hexagonal Au4In (space group #187) by PBEsol => wavenumber of the lowest-lying optical phonon at the Brillouin zone centre (negative if imaginary) 18.09 cm-1
tetragonal Pb2GaTaN4 (space group #99) by MACE-MPA-0+D3(BJ) (machine-learned potential) => wavenumber of the lowest-lying optical phonon at the Brillouin zone centre (negative if imaginary) -151.0 cm-1
h-BN (space group P63/mmc), +1.5% shear strain between [11-20] and [1-100] by rev-vdW-DF2 => wavenumber of the lowest-lying optical phonon at the Brillouin zone centre (negative if imaginary) 35.43 cm-1
tetragonal Sr3Nb2SnO9 (space group #123) by MACE-MPA-0 (machine-learned potential) => wavenumber of the lowest-lying optical phonon at the Brillouin zone centre (negative if imaginary) 10.28 cm-1
Na2AgNbO4 (space group P-6m2) by MACE-MPA-0 (machine-learned potential) => wavenumber of the lowest-lying optical phonon at the Brillouin zone centre (negative if imaginary) -93.55 cm-1
cubic LiIn (space group #227) by PET-OMAD-S (machine-learned potential) => wavenumber of the lowest-lying optical phonon at the Brillouin zone centre (negative if imaginary) 131.5 cm-1
NaCl-type NaH, uniaxially strained by +1.2% along [001] by PBE+D3(BJ) => wavenumber of the lowest-lying optical phonon at the Brillouin zone centre (negative if imaginary) 517.4 cm-1, direction-averaged optical dielectric constant 3.140, long-wavelength index of refraction (isotropic average) 1.772, signed birefringence (nε − nω) 0.008 [experimental value: unstrained NaH (Fm-3m): refractive index 1.47 (at 589 nm, 298 K)]
Cd2Zn2S3Se (space group Cm) by Stillinger-Weber (force field) => wavenumber of the lowest-lying optical phonon at the Brillouin zone centre (negative if imaginary) 88.60 cm-1
tetragonal Li2SbNbO6 (space group #83) by SevenNet-l3i5 (machine-learned potential) => wavenumber of the lowest-lying optical phonon at the Brillouin zone centre (negative if imaginary) -188.1 cm-1
InTaS2Se2 (space group Pm), +0.5% biaxial strain in the (100) plane by PBE+D3(BJ) => wavenumber of the lowest-lying optical phonon at the Brillouin zone centre (negative if imaginary) -94.22 cm-1
high tridymite (SiO2) by Vashishta (force field) => wavenumber of the lowest-lying optical phonon at the Brillouin zone centre (negative if imaginary) -156.0 cm-1
trigonal HgZnS2 (space group #156), uniaxially strained by +0.8% along [0001] by Stillinger-Weber (force field) => wavenumber of the lowest-lying optical phonon at the Brillouin zone centre (negative if imaginary) 71.10 cm-1
rhombohedral ScAlN2 (space group #160) by PBE => wavenumber of the lowest-lying optical phonon at the Brillouin zone centre (negative if imaginary) 165.3 cm-1, direction-averaged optical dielectric constant 5.966, long-wavelength index of refraction (isotropic average) 2.442, signed birefringence (nε − nω) -0.061
K2NiO2 (space group I4/mmm) by r2SCAN => wavenumber of the lowest-lying optical phonon at the Brillouin zone centre (negative if imaginary) 87.82 cm-1
tetragonal BaPCl (space group #107) by PET-OMat-S (machine-learned potential) => wavenumber of the lowest-lying optical phonon at the Brillouin zone centre (negative if imaginary) -57.53 cm-1
ScCu2InO4 (space group P2/m) by PBEsol => wavenumber of the lowest-lying optical phonon at the Brillouin zone centre (negative if imaginary) 39.58 cm-1
tetragonal Na2AuAlCl6 (space group #123) by PET-MAD-S 1.6 (machine-learned potential) => wavenumber of the lowest-lying optical phonon at the Brillouin zone centre (negative if imaginary) -169.9 cm-1
tetragonal Ti2MoW3Al10 (space group #99) by PET-MAD-S 1.6 (machine-learned potential) => wavenumber of the lowest-lying optical phonon at the Brillouin zone centre (negative if imaginary) 59.41 cm-1
ZnO, +3% biaxial (0001) strain at constant perpendicular cell length by WC => wavenumber of the lowest-lying optical phonon at the Brillouin zone centre (negative if imaginary) 123.1 cm-1
trigonal Te (space group #152) by PBE => wavenumber of the lowest-lying optical phonon at the Brillouin zone centre (negative if imaginary) 82.14 cm-1
PbTiO3 (space group P4mm), +3.6% biaxial strain in the (100) plane, other dimensions held by LDA => wavenumber of the lowest-lying optical phonon at the Brillouin zone centre (negative if imaginary) 32.96 cm-1, direction-averaged optical dielectric constant 7.044, long-wavelength index of refraction (isotropic average) 2.654 [experimental value: unstrained PbTiO3 (P4mm): electronic permittivity 6.25; unstrained PbTiO3 (tetragonal, P4mm): refractive index 2.75 (at 589 nm)]
tetragonal HgZnTe2 (space group #115), uniaxially strained by -3% along [001] by Stillinger-Weber (force field) => wavenumber of the lowest-lying optical phonon at the Brillouin zone centre (negative if imaginary) 63.04 cm-1
cubic Y4Bi3Sb (space group #221), under +1.5% shear between [110] and [001] by MACE-MPA-0 (machine-learned potential) => wavenumber of the lowest-lying optical phonon at the Brillouin zone centre (negative if imaginary) 45.21 cm-1
SnSi3 (space group P-4m2), +2% biaxial strain in the (110) plane by r2SCAN => wavenumber of the lowest-lying optical phonon at the Brillouin zone centre (negative if imaginary) 113.3 cm-1